Simulation summary

Task: estimate the HSE06 result for an Al dangling bond (backed by three N) with Si in place of the Al near the interface of Si3N4 on the polar faces of Al0.25Ga0.75N (0.7 Å into the Al0.25Ga0.75N from interface 1, the metal face, (0001), of Al0.25Ga0.75N against Si3N4) (remark: one site in one model; the defect moves or rebonds away from this site; a hybrid's energy for a metal is a doubtful reference; not checked against measurements).
Answer: passivation reaction energy (negative if exothermic) exchanging atoms with Si and fcc Al (Fermi level at mid-gap of Al0.25Ga0.75N) 1.17 eV